DFT results

compound  space group  system  method  result
zircon-type ZrSiO4  -  W_{i} defect  HSE06  d_min(W–O), q = +4 1.76 Å
HfSiO4  I41/amd  W on Si's site  r²SCAN  d_min(W–O), q = -1 1.92 Å; off-center displacement of W (charge state -1) 0.00 Å; d_min(W–O), q = -3 1.84 Å; off-center displacement of W (charge state -3) 0.38 Å; d_min(W–O), q = -4 1.88 Å; off-center displacement of W (charge state -4) 0.46 Å